HSE06 hybrid DFT gives Mg2Ag2Sr3P4 [P-3m1] a heat of formation of -0.95 eV per atom.